Calculated properties

NaCaCoH6 [#216] / SCAN0 / theoretical max. energy gap near EF: 5.806 eV / theoretical highest occupied to lowest unoccupied eigenvalue gap: 5.806 eV